Simulation summary

Formula; Case; Functional; Remark; E_mix (reference: Hf2PS2Cl and Hf2PSe2Cl sheets of the same type) [meV per atom]
Cl2Hf4P2SSe3; sheet; HSE06; doubtful: it includes the strain energy of another functional's geometry; 0.737